Calculated properties

Compound & Symmetry & Case & Theory & Remark & Result \\
\hline
gaseous IrH2Cl2 & - & name: dichlorodihydridoiridium & G0W0@ωB97X-D3(BJ)//ωB97X-D3(BJ) & not checked against measurements & BE of occupied level 7 (levels counted from the highest, degeneracies grouped) 12.0 eV; BE of occupied level 8 (levels counted from the highest, degeneracies grouped) 12.0 eV; BE of occupied level 9 (levels counted from the highest, degeneracies grouped) 12.2 eV; BE of occupied level 10 (levels counted from the highest, degeneracies grouped) 12.4 eV; BE of occupied level 11 (levels counted from the highest, degeneracies grouped) 13.4 eV; BE of occupied level 12 (levels counted from the highest, degeneracies grouped) 13.7 eV \\
hydroxylated h-La$_2$O$_3$(0001) (10.0 OH nm⁻²) & - & band of the Si-O stretch of O bonded to three La and Si (mixed with the symmetric La-O stretch of O bonded to three La and Si; one mode per cell) at the reacting site after the step O-H* + SiMe3(NMe2) → O-SiMe3* + HNMe2, 1.2 nm² per periodic cell & DFT-PBEsol & such values missed their lab check in r2SCAN+rVV10; one of several forms of this termination; the product may have lower forms & harmonic wavenumber 918 cm⁻¹ \\
clean rutile SnO$_2$(110) slab & - & ordered monolayer of the thiol C10H5F17S (R-SH → RS* + H*, R = 1H,1H,2H,2H-perfluorodecyl, H* on a surface anion), 1.86 molecules/nm², 2 per cell & r²SCAN+rVV10 on rev-vdW-DF2 geometries & this kind of calculation missed its lab check; sensitive to the slab's thickness; such changes were mostly too negative & work function shift ΔΦ on coating (vacuum-level step, excluding band bending) -0.50 eV \\
indium gallium oxide (amorphous, 1 In per 2 Ga) & - & O atom (bonded to 1 In and 2 Ga; 2.64 Å from the defect) at an O vacancy (charge +2; the missing O was bonded to 1 In and 2 Ga; nearest metals Ga at 1.7 Å, Ga at 2.0 Å, In at 2.5 Å, Ga at 3.0 Å and Ga at 3.0 Å) & LAK on r²SCAN geometries & such values missed their lab check; a learned potential made the glass & ¹⁷O quadrupolar coupling constant C_Q 5.27 MHz \\
β-Si3N4(0001) with 6.0 F and 6.0 NH per nm² & - & ligand transfer F* + AlCl3 → Cl* + AlFCl2, which hands Cl to a top Si atom (originally bonded to 3 N and 1 F), 1.50 nm² cell & rev-vdW-DF2//r²SCAN+rVV10 & r2SCAN+rVV10 missed its lab check on barriers; a higher saddle may lie on the way; the saddle covers only part of the step; the saddle may be that of another motion & E$_a$ from the adsorbed state 0.86 eV; transition state energy with respect to the separated reactants 0.00 eV; reverse barrier height referenced to the adsorbed products 0.57 eV; E$_a$,overall (largest rise from any state to a later one, incl. desorption) 1.20 eV \\
reaction MoHCp(CO)3* → MoHCp(CO)2* + CO* on Mo(110) precovered with 1.7 (Cp) per nm² & - & slab cell with a surface area of 1.75 nm² & harmonic transition-state theory on r²SCAN+rVV10//rev-vdW-DF2 & the same calculation in rev-vdW-DF2 missed its lab check on clean surfaces' barriers; an adsorbed state may be short-lived; it may split as it lands; an earlier saddle may be higher; may be too fast, as any rise to the separated fragments isn't counted & log10 of the rate constant of the forward reaction in s⁻¹ at 200 °C 12.7; log10 of the rate constant of the forward reaction in s⁻¹ at 300 °C 12.8; log10 of the rate constant of the forward reaction in s⁻¹ at 400 °C 12.8 \\
NH$_3$* + O* → NH$_2$* + OH* on Rh(111) (9.9 O/nm² precoverage) & - & slab cell with a surface area of 1.01 nm² & optB88-vdW//rev-vdW-DF2 & the same calculation in rev-vdW-DF2 missed its lab check on clean surfaces' barriers; the layer rearranges into a higher form than its reference, and a lower one may exist; the search may have missed a lower arrangement of the layer & activation barrier from reactants adsorbed at infinite separation 1.50 eV \\
reaction Mo((CH3)3CN)2(N(CH3)2)* → Mo((CH3)3CN)(N(CH3)2)* + (CH3)3CN* on Mo/Si-terminated tetragonal MoSi2(110) & - & - & r²SCAN+rVV10//rev-vdW-DF2 & this method puts whole depositions too far uphill & reaction energy relative to isolated adsorbed species, without coadsorbate interactions -0.99 eV \\
N(CH$_3$)$_2$ on Ru/Si-terminated CsCl-type RuSi(110) precovered with 6.2 C atoms per square nanometre & - & slab cell with a surface area of 0.97 nm² & rev-vdW-DF2 & this method missed its lab check on clean surfaces; the surface itself rearranges; may include a further rebuilding of the surface & formation energy w.r.t. CH$_4$(g) + NH$_3$(g) + H$_2$(g) 0.38 eV; shift in adsorption energy vs. the clean surface (positive if weaker) -1.11 eV \\
α-cristobalite SiO2(101) with 4.9 single silanols per nm² & - & band of the Si-O stretch of O bonded to Hf and Si (mixed with the Hf-O stretch of O bonded to Hf and Si; one mode per cell) at the reacting site after the step O-HfBr3* + H2S → O-HfBr2(SH)* + HBr (earlier: HfBr4 binds at O-H and loses Br as HBr), 1.6 nm² cell & DFT-PBEsol & the product may have lower forms & mean bond length ⟨r⟩ of the stretching bonds 1.627 Å \\
CoSi2 & Fm-3m & F migration by the interstitial mechanism, under 1 bar of F2, as if the solution stayed dilute and no compound formed & RPBE + harmonic transition-state theory on rescaled r²SCAN geometries and vibrations & not checked against measurements; reaching this path from the most stable site may cost more; beyond the dilute limit, so only a formal value & common logarithm of the permeability coefficient in atoms per metre per second at 100 °C 3.0; common logarithm of the permeability coefficient in atoms per metre per second at 400 °C 9.9; common logarithm of the permeability coefficient in atoms per metre per second at 800 °C 13.2 \\
OH⁻-mediated Ta–O bond scission in the Ta$_2$O$_5$ model cluster TaO(OH)$_2$-OTaO(OH)$_2$ in water & - & reactants plus 4 explicit H2O, etchant conc. 1 M, hydrolysis route & r²SCAN-D4/SMD//B3LYP-D4 & this method missed its lab check; the change with temperature is unreliable; the metal has fewer neighbors than in many solids, so may react far more easily than its film; the metal may hold too few waters; ωB97M-V's barriers on metals are below measured ones; forms with a further bridge, which can be much lower, were left out & log₁₀(k$_{TST}$/s⁻¹) per bond (80 °C, [etchant] = 1 M) 4.3 \\
ZrC & Fm-3m & Ge on Zr's site, rich limits set by the pure elements or spontaneous vacancies, ignoring other compounds & PBEsol on r²SCAN geometries & not checked against measurements & defect formation energy of dissolved Ge, Zr-rich chemical potentials, bulk Ge reference 5.60 eV; defect formation energy of dissolved Ge, C-rich chemical potentials, bulk Ge reference 4.63 eV \\
hydroxylated monoclinic HfO2(-111), with 2.3 terminal OH and 2.3 bridging OH per nm² & - & reaction O-H* + Si3H8 → O-SiH2(SiH3)* + SiH4 (first ligand exchange), 1.31 nm² cell & RPBE//r²SCAN+rVV10 & not checked against measurements & binding energy of the reactant to the surface (negative if bound) 0.30 eV; ΔE$_{rxn}$ (separated reactants → separated products) -0.42 eV; reaction energy from isolated reactants to adsorbed products (before desorption) -0.25 eV; desorption energy of the gaseous byproduct -0.16 eV \\
bare Ru(0001) surface & - & band of the Ru-O stretch of O bonded to Mo and Ru (one mode per cell) at the reacting site after the step MoO2Cl* → MoO2* + Cl* (earlier: MoO2Cl2 dissociates at its bond to Cl), 1.0 nm² per periodic cell & r²SCAN+rVV10 & such values missed their lab check in r2SCAN+rVV10; the product may have lower forms & harmonic wavenumber 392 cm⁻¹ \\
4H-SiC(0001), with one OH on each top Si atom & - & recoil ejection of Si(OH) from the surface, kick along the outward normal to the group Si(OH) as a whole, which has 3 Si-C bonds to the surface and whose Si lies 2.06 Å below the highest atom, 0.98 nm² cell at 0 K & r²SCAN molecular dynamics & not checked against measurements; may be off, as the trajectory didn't conserve energy well; the threshold for a recoil of one of its atoms alone could be quite different & recoil ejection threshold 13.4 eV; ratio of threshold recoil energy to frozen-atom removal energy 1.32 \\
the reaction CH3CH2C* → CH3CHC* + H* on Ir(100) & - & - & harmonic transition-state theory on optB88-vdW//rev-vdW-DF2 & the same calculation in rev-vdW-DF2 missed its lab check on barriers & log10 of the rate constant of the forward reaction in s⁻¹ at 200 °C 6.1; log10 of the rate constant of the forward reaction in s⁻¹ at 300 °C 7.3; log10 of the rate constant of the forward reaction in s⁻¹ at 400 °C 8.1; log10 of the backward rate constant in site⁻¹ s⁻¹ at 300 °C and unit coverages 6.7 \\
gas-phase dissociation TiCl2(NMe2)⁺ → TiCl2 + NMe2⁺ (rearranged) & - & - & ωB97M-V//ωB97X-D3(BJ) & not checked against measurements; unsure, as CCSD(T) disagrees & 0 K dissociation energy 1.33 eV \\
regular Al-O bond near the interface of Al$_2$O$_3$ on As-terminated GaAs(001) & - & 2.7 Å into the amorphous Al2O3 from interface 1, the upper As-terminated (001) face of GaAs against Al2O3, total charge 0, reaction: Al-O + H2 → Al-H + H-O & r²SCAN+rVV10 & one path at one site in one model; the bonds that change differ from those named; not checked against measurements & forward energy barrier 1.07 eV; E$_a$,rev 0.77 eV; total-energy change from initial to final state 0.30 eV \\
supported Re cluster (2 atoms) on clean TiO$_2$(110) in the rutile structure & - & lowest total energy among the structures sampled, no cluster-surface reaction & r²SCAN+rVV10 & this method missed its lab check; depends on the slab's thickness & formation energy per atom relative to the bulk metal 3.64 eV; average binding energy per atom of the supported cluster, free-atom reference (positive = bound) 4.32 eV \\
rock salt-type GaN:Mg,Sn (8.33% Mg, 8.33% Sn, relative to all cations) & - & zero pressure, one Ga$_{40}$Mg$_4$Sn$_4$N$_{48}$ SQS & HSE06 on r²SCAN+rVV10 geometries & not checked against measurements & ΔE$_v$ relative to wurtzite (anion alignment) 0.00 eV; E$_{CBM}$ − E$_{CBM}$(wurtzite), aligned at the anions -0.30 eV \\
(01-12) surface of α-AlF$_3$ at its hexacoordinate site & - & top Al atom (originally bonded to 6 F) carrying 1 CH3 (the surface has 1 F fewer), 1.92 nm² slab cell & r²SCAN+rVV10 & - & Bader charge q of the aluminum atom 2.59 e; overall QTAIM (Bader) charge of the ligands -0.74 e; outward displacement of the Al atom 0.11 Å; shortest bond distance from the Al atom to the surface 1.86 Å; CN of Al to the surface (remaining bonds, excluding ligands) 5 \\
cubic yttrium(III) oxide & - & Zn incorporated on the Y sublattice (Zn$_{Y}$), Y site with 6 O ligands, mean bond length 2.28 Å, net spin moment 1 μB when the charge is 0 and 0 μB when it is -1 & hybrid DFT (HSE06) & the same atoms are lower as another defect; such values missed their lab check & E$_{rel}$ (q = 0, from the q = -1 geometry) 0.98 eV; S$_{HR}$ in charge state 0, from the geometry of charge state -1 26; energy of the effective phonon mode at charge 0, 1D configuration coordinate for the 0/-1 transition 31 meV; E$_{rel}$ (q = -1, from the q = 0 geometry) 1.24 eV; S$_{HR}$ in charge state -1, from the geometry of charge state 0 32; energy of the effective phonon mode at charge -1, 1D configuration coordinate for the 0/-1 transition 34 meV \\
monoclinic As2Se3 & P21/c & Ni on As's site, on the 4e site with 3 Se neighbours at a mean 2.42 Å & r²SCAN+rVV10 with HSE06 band edges & such peaks were too low in GaN; this method missed its lab check on levels & emission peak energy for radiative electron capture in charge state 0 1.08 eV \\
interstitial hydrogen near the interface between Al$_2$O$_3$ and Ge(001) & - & interface 2 (lower (001) face of Ge, against Al$_2$O$_3$), 6.8 Å into the Ge, coordinated by 2 Ge in charge state +1 and by 1 Ge in charge state -1 & DFT (r2SCAN) & one site in one model; shallow levels aren't counted & ground-state charge state in the p-type limit (E$_F$ at the Ge VBM) 1 e; charge state of lowest formation energy at the Ge conduction band minimum -1 e \\
amorphous InGaZnO$_4$ with a low mass density of 4.75 g cm⁻³ & - & Zn atom (neighbours O at 1.90 and 1.93 Å; nearest metal Zn at 2.74 Å; 2.34 Å from the defect) with the most spin in its sphere at an O vacancy holding one H (charge 0; as H on metal; the missing O was bonded to 1 In and 3 Zn; nearest metals Zn at 1.8 Å, Zn at 1.9 Å, In at 2.1 Å, Zn at 2.3 Å and Zn at 3.4 Å) & DFT (r2SCAN) & a learned potential made the glass; this form is never the stable one in HSE06 & spin-up minus spin-down s-electron count in the atomic PAW sphere 0.079 electrons; n$_p$↑ − n$_p$↓ within the atomic PAW sphere 0.062 electrons; on-site d spin population (PAW sphere) 0.014 electrons \\
reaction SiHCl3* → SiHCl2* + Cl* on Si-terminated MnP-type RhSi(011) (axes b < a < c) precovered with 3.8 CH2CHCH2 per nm² & - & slab cell with a surface area of 1.58 nm² & rev-vdW-DF2 & this method missed its lab check on clean surfaces' barriers; the layer has a lower arrangement that the search missed; the layer rearranges into a higher form than its reference, and a lower one may exist; the saddle is mainly another motion than the bond's breaking; further bonds break past the saddle & activation barrier relative to the adsorbed reactant 0.61 eV \\
AlN(0001) slab at 75 % F coverage, counted per top-layer Al & - & etch step *AlF + HCl(g) → *AlF-Cl + H (on 1 N), where Cl is shared with Al (HCl splitting its H-Cl bond), at a site with one Al that starts bonded to F at 1.67, N at 1.91, N at 1.93 and N at 1.93 Å, 1.00 nm² cell & RPBE//r²SCAN+rVV10 & not checked against measurements; other bonds change too; the polar slab has an unscreened field; the product isn't quite the equation's & E(product) − E(separated reactants) 0.31 eV \\
amorphous In-Zn oxide (In:Zn = 5:1) & - & O atom (bonded to 2 In and 2 Zn at 1.93 to 2.49 Å), defect-free, quenched sample 7 & HSE06 on r²SCAN geometries & such values missed their lab check; a learned potential made the glass & ¹⁷O quadrupolar coupling constant C_Q -3.02 MHz \\
(2×2) N-adatom reconstruction of InN(0001) (otherwise H-covered) & - & reaction SiH3* + H* → SiH4(g) (recombinative desorption) at an adatom and the nearest rest atom (N-SiH3 and In-H), in-plane supercell area 1.30 nm² & HSE06-D3(BJ)//r²SCAN+rVV10 & not checked against measurements; a structure isn't fully relaxed; the reference surface relaxed to a lower form & overall reaction energy, products separated 3.48 eV; desorption energy E$_{des}$ (gaseous product) 0.52 eV \\
clean GaN(10-10) & - & band of the rock of CH3 bonded to Si (the highest in wavenumber of 3 such; 3 modes per cell) at the reacting site after the step SiMe3(NMe2) → SiMe3* + NMe2*, 1.0 nm² per periodic cell & r²SCAN+rVV10 & the product may have lower forms & relative contribution of the named vibration to the band 75 % \\
single Ga atom on suspended single-layer InSe with one V_Se in the top face & - & saddle-point geometry for through-sheet diffusion & r²SCAN+rVV10 & - & Bader charge on the Ga atom 0.49 e; Hirshfeld atomic spin moment, Ga 0.09 μB; total spin moment of the cell 1 μB; minimum Ga–Se separation 2.30 Å; minimum Ga–In separation 2.65 Å; distortion energy of the sheet 2.63 eV \\